{"compound": "W/Nb(110), single adatom at a close-packed step", "method": "DFT-PBEsol", "remark": "the adatom is metastable, as it's lower once it enters or rearranges the surface", "distance to the nearest Nb atom at the step's foot [angstrom]": 2.42, "Bader partial charge at the base of the step [e]": -0.65, "absolute Hirshfeld spin magnetic moment at the base of the step [Bohr magnetons]": 0.00}